First-principles data

compound  symmetry  method  result
CoMg2Zn3  R-3m  MACE-MPA-0 (machine-learned potential)  shear modulus (Hill average) 45.56 GPa; Young's modulus (Hill average) 114.2 GPa; elastic constant C11 128.3 GPa; elastic constant C12 47.30 GPa; elastic constant C13 44.91 GPa; elastic constant C33 167.4 GPa
Br  P21/c  r2SCAN+D3(BJ)  shear modulus (Hill average) 6.73 GPa; Young's modulus (Hill average) 17.02 GPa; Poisson's ratio (Hill average) 0.264